Calculated properties

r²SCAN+rVV10 run on Ni7Pd2La3 (No. 12), Au substituting for Pd, 1 out of 6 (remark: doubtful: it includes the strain energy of another functional's geometry) finished: substitutional energy = 0.09 eV